DFT results

According to a mean-field microkinetic model on rev-vdW-DF2 (worse than guessing on published processes), ruthenium thermal ALD on the Ru(10-15) surface by alternating RuO4 and SiH4 pulses (doses: 10 Pa for 2 s then 100 Pa for 10 s, with 5 s purges) (remark: this model missed its lab check; every site acts as a step edge in the model; saturation is unsure, as dense layers rebuild the surface; no growth of Ru, with solid SiO2 favoured; that may be false, as this functional puts deposition too far uphill) has a net Ru growth per cycle at 100 °C of 0.00 atoms/nm², a net Ru growth per cycle at 200 °C of 0.00 atoms/nm² and a net Ru growth per cycle at 300 °C of 0.00 atoms/nm².